DFT results

rev-vdW-DF2 predicts that CH2C(O)CHCO on Rh(100) has a shortest bond from adsorbate C to surface Rh of 2.00 Å, a shortest bond from adsorbate O to surface Rh of 2.07 Å, a C-H bond length within the adsorbate of 1.09 Å, a longest C-C bond length within the adsorbate of 1.45 Å and a longest C-O bond length within the adsorbate of 1.35 Å.